Calculated properties

compound & system & functional & remark & result \\
\hline
amorphous Al25Si12.5O62.5 & Ag_i & HSE06 & this method failed its lab check; a learned potential made the glass; HSE06 spreads holes too much in silica & site-to-site standard deviation of the ε(+1/0) transition level relative to the valence band maximum 0.12 eV; site-to-site standard deviation of the ε(0/-1) transition level relative to the valence band maximum 0.35 eV; site-to-site standard deviation of the ε(+1/-1) transition level relative to the valence band maximum 0.13 eV \\
amorphous 46.2TiO2–20Nb2O5–18.5Ta2O5–15.4Bi2O3 (mol%) & - & r²SCAN+rVV10 & a learned potential made the glass & minimum thermal conductivity at room temperature (Cahill-Pohl model) 0.76 W m-1 K-1; Cahill minimum lattice thermal conductivity κ_min at high temperature 0.82 W m-1 K-1; longitudinal acoustic (LA) sound velocity v_LA 4.03 km/s; transverse sound velocity 2.23 km/s \\
amorphous Ge21S79 & - & r²SCAN+rVV10 & a learned potential made the glass; this method failed its lab check; its conductivities tend to be low & vibrational thermal conductivity at 100 K in the Allen–Feldman model 0.134 W m-1 K-1; vibrational thermal conductivity at 150 K in the Allen–Feldman model 0.147 W m-1 K-1; vibrational thermal conductivity at 200 K in the Allen–Feldman model 0.155 W m-1 K-1; vibrational thermal conductivity at 250 K in the Allen–Feldman model 0.159 W m-1 K-1; vibrational thermal conductivity at 400 K in the Allen–Feldman model 0.165 W m-1 K-1; vibrational thermal conductivity at 500 K in the Allen–Feldman model 0.166 W m-1 K-1 \\
amorphous Si45N39C16 (ρ = 2.666 g/cm³) & - & r²SCAN+rVV10 & a learned potential made the glass & harmonic c_V at 100 K 0.166 J/g·K; harmonic c_V at 150 K 0.330 J/g·K; harmonic c_V at 200 K 0.485 J/g·K; harmonic c_V at 250 K 0.619 J/g·K; harmonic c_V at room temperature 0.729 J/g·K; harmonic c_V at 400 K 0.888 J/g·K \\